Computed values

DFT-PBE gives hcp Ag (-3% (0001) biaxial strain) (remark: doubtful) an elastic strain energy of 18.08 meV atom⁻¹. GFN1-xTB (tight binding) predicts that W4S7Se (P3m1) (+2.4% biaxial strain in the (0001) plane) has a V/N of 17.9 Å^3/atom.